DFT results

| Crystal | Case | Functional | Remark | Shortest centre–ligand Co–O bond distance [Å] | max. central atom-ligand distance d(Co-O) [Å] | θ_O-Co-O [°] |
|---|---|---|---|---|---|---|
| gaseous CoO(OH)⁺ | quartet, cation of: hydroxooxocobalt | ωB97X-D3(BJ) | a ground state's spin is unsure | 1.677 | 1.693 | 179 |